DFT results

NH2NH adsorbed on Ru(0001) precovered with 3.1 Me-amd per nm², 1.59 nm² cell, Me-amd: N,N'-dimethylacetamidinate | RPBE//rev-vdW-DF2 (remark: the same calculation in rev-vdW-DF2 missed its lab check on clean surfaces) | formation energy (against NH3(g) and H2(g)) 2.37 eV
Ta(110) clean surface, reaction NH3 → NH2* + H* (dissociative adsorption), surface cell area 1.23 nm² | r²SCAN+rVV10 | zero-point correction to the activation barrier (from the adsorbed state) -0.21 eV | zero-point correction to the transition-state energy (relative to the separated reactants) -0.11 eV | zero-point correction to the adsorption energy before reaction 0.10 eV | zero-point correction to the reaction energy (from the separated reactants to the product) -0.09 eV
titanium monocarbide (TiC) (space group Fm-3m), vanadium incorporated on the Ti sublattice | r2SCAN meta-GGA (remark: not checked against measurements) | solution energy (against bulk V and bulk Ti) 0.77 eV
amorphous indium gallium zinc oxide with an atomic ratio of In:Ga:Zn = 2:1:2, O atom (bonded to 1 In and 2 Ga; 3.56 Å from the defect) at interstitial H (charge +1; as a hydroxyl; nearest metals Ga at 2.5 Å, Ga at 2.5 Å, Zn at 2.6 Å, In at 2.7 Å and In at 2.7 Å) | LAK on r²SCAN geometries (remark: such values missed their lab check; a learned potential made the glass; includes a lasting rearrangement of the glass) | quadrupole coupling C_Q of ¹⁷O 5.24 MHz
interstitial H close to the interface of Al2O3 on the As-terminated (001) surface of GaAs, within the GaAs layer, 1.0 Å from GaAs–Al2O3 interface 2 at that layer's lower (001) face, As termination, bonding to 1 As at net charge +1 and 1 As at -1 | HSE06 hybrid DFT (remark: one site in one model; one charge is only metastable; this method missed its lab check; includes rebonding) | vertical level above valence band of GaAs (charge 0 to +1) 0.53 eV | relaxation energy after the vertical transition (charge 0 to +1) 0.92 eV | mass-weighted displacement ΔQ between the charge states (+1/0) 9.6 amu^½ Å
4H-carborundum (space group P6_3mc), Si vacancy adjacent to vanadium incorporated on the Si sublattice, first defect on the hexagonal (h) and second on the cubic (k) Si site, net magnetic moment 1 μB when the charge is -2 and 0 μB when it is -3 | DD-r²SCAN (remark: the spin is unsure; may be a broken-symmetry spin state) | transition level above valence band (-2/-3) 2.76 eV | transition level below conduction band (-2/-3) 0.74 eV
aqueous [Ce(H2PO4)2(H2O)7]²⁺ ion, tricapped trigonal prismatic, singlet, ligand bound by 2 phosphoryl O, protonated at phosphoryl O ×4; ligand, in any protonation state: phosphate | ωB97M-V/SMD//B3LYP-D4 with no outer waters | lowest Wiberg bond order from Ce to the ligand's phosphoryl O 0.82 | highest Wiberg bond order from Ce to the ligand's phosphoryl O 0.90 | lowest Wiberg bond order from Ce to water 0.28 | highest Wiberg bond order from Ce to water 0.41
hydroxylated wurtzite ZnO(10-10) slab with surface densities of 3.0 terminal OH, 3.0 bridging OH and 3.0 H2O per nm², N atom (in C6H18N3Sn; bonded to 2 C and Sn; accepting an H bond from O) of the adsorbed product of the step O-H* + Sn(NMe2)4 → O-Sn(NMe2)3* + HNMe2, θ = 0.75 nm⁻² | HSE06 ΔSCF on r²SCAN+rVV10 geometries (remark: its lab check passed, but had no case like this; the product may have lower forms) | core-level N 1s binding energy (from the vacuum level of the adsorbate-free surface, calibrated to one measured line) 403.14 eV
O-decorated V_N near the interface between Si3N4 and the polar GaN surfaces, interface 2 between GaN (N face, (000-1)) and amorphous Si3N4, 1.4 Å into the Si3N4 | HSE06 hybrid DFT (remark: one site in one model; not checked against measurements) | passivation reaction energy (negative if exothermic) exchanging atoms with O2 molecules (Fermi level at mid-gap of GaN) -4.80 eV | passivation reaction energy (negative if exothermic) from H2O, releasing H2 (Fermi level at mid-gap of GaN) -2.19 eV
amorphous oxide of In and Ga in the atomic ratio 2:1, O atom (bonded to 4 In at 2.06 to 2.36 Å), quenched sample no. 3, free of defects | HSE06 on r²SCAN geometries (remark: such values missed their lab check; a learned potential made the glass) | quadrupole coupling C_Q of ¹⁷O 2.67 MHz
clean (001) face of TiSi2 in the C54 structure, surface Ti atom (bonded to H and 8 Si, and to Si of the adsorbate; level with the adsorbate-free surface's top heavy atom; one of 2 alike) beside reacted SiH3Cl (split into SiH3 (on Si and Ti) and Cl (on Ti)), θ = 0.64 nm⁻² | RPBE ΔSCF on r²SCAN+rVV10 geometries (remark: its lab check passed, but had no case like this; the thin slab distorts; the surface is metastable, as it has a lower form; other products may be lower) | core-level Ti 2p3/2 binding-energy shift (relative to the substrate's own line) 0.48 eV
gas-phase ion-pair formation e⁻ + PtMe3(NH2) → PtMe2(NH2)⁺ + CH3⁻ + e⁻ | r²SCAN-D4//ωB97X-D3(BJ) (remark: not checked against measurements) | thermochemical threshold energy at 0 K 9.19 eV
cassiterite (stannic oxide), Zn incorporated on the Sn sublattice adjacent to Ga incorporated on the Sn sublattice, charge -2, spin 1/2, about Cs symmetry, nucleus: O with 1 Ga at 2.09 Å, 1 Sn at 2.14 Å and 1 Zn at 2.29 Å, with the most spin | HSE06 hybrid DFT | principal ¹⁷O hyperfine value (smallest in size) 82.8 MHz | principal ¹⁷O hyperfine value (middle in size) 85.6 MHz | principal ¹⁷O hyperfine value (largest in size) -321 MHz | core-polarization part of the isotropic ¹⁷O hyperfine coupling 116 MHz
bimolecular oxidative-addition reaction between IrH(CO)3(g) and CH4(g) producing IrH2(CH3)(CO)3(g) | transition-state theory with Eckart tunneling on r²SCAN-D4//ωB97X-D3(BJ) (remark: the same calculation in ωB97M-V missed its lab check on rates; may be far slower at low pressure) | log10 of the rate constant in cm³ molecule⁻¹ s⁻¹ (100 °C, high-pressure limit) -25.4 | log10 of the rate constant in cm³ molecule⁻¹ s⁻¹ (200 °C, high-pressure limit) -22.7 | log10 of the rate constant in cm³ molecule⁻¹ s⁻¹ (300 °C, high-pressure limit) -21.0 | log10 of the rate constant in cm³ molecule⁻¹ s⁻¹ (400 °C, high-pressure limit) -19.7
N vacancy near the Si3N4/Al0.25Ga0.75N interface, polar faces of Al0.25Ga0.75N, 1.4 Å into the Al0.25Ga0.75N from interface 1, the metal face, (0001), of Al0.25Ga0.75N against Si3N4, site bonded to 4 Ga | HSE06 hybrid DFT (remark: one site in one model; this method missed its lab check) | mass-weighted displacement ΔQ between the charge states (+3/+1) 7.9 amu^½ Å
reaction TiBr4* → TiBr3* + Br* on Al-terminated γ-TiAl(110) precovered with 8.8 H per nm², 1.37 nm² surface supercell | harmonic transition-state theory on rev-vdW-DF2 (remark: this method missed its lab check on clean surfaces' barriers; may be too fast, as any rise to the separated fragments isn't counted) | log10 of the forward rate constant in s⁻¹ (200 °C) 8.5 | log10 of the forward rate constant in s⁻¹ (300 °C) 9.3 | log10 of the forward rate constant in s⁻¹ (400 °C) 9.8 | log10 of the reaction probability per collision from the gas (300 °C, if the layer doesn't block it) 0.0